At the r2SCAN meta-GGA level, Hf3SnC2 (P-3m1) shows a formation energy of 0.08 eV/atom. According to rSCAN, SnCl3 (P-31m) (remark: doubtful: it includes the strain energy of another functional's geometry) has a formation energy of -0.96 eV/atom. According to optB88-vdW, PbRu6Ge (P-6m2) (remark: doubtful: it includes the strain energy of another functional's geometry) has a formation energy of 0.47 eV/atom. According to MACE-MPA-0 (machine-learned potential), VMnAlC (P3m1) (P3m1 order with 33% unlike pairs) has a formation energy of -0.35 eV/atom. According to PET-OMat-S (machine-learned potential), GaFe2P (P21) has a formation energy of -0.28 eV/atom. According to DFT-LDA, SnSSe (C2) (C2 configuration) (remark: doubtful: it includes the strain energy of another functional's geometry) has a formation energy of -0.29 eV/atom. According to DFT (PBE), WC-type NbN (P-6m2) has a formation energy of -1.17 eV/atom. In the lab, NbN (hexagonal) shows a formation enthalpy of -56.8 kcal/mol. At the revPBE level, VGaC2 (P63mc) shows a formation energy of 0.37 eV/atom.